First-principles data

At the PBE level, a sheet of BiSbS3 (+1.5% uniaxial strain in its plane, at right angles to a shortest lattice vector, other dimensions held) (remark: doubtful) shows an ionisation energy of 6.13 eV.
At the PBEsol level, In4O4SSe in Pmmm (+1% biaxial strain in the (001) plane) shows a cell volume per atom of 17.6 Å³/atom.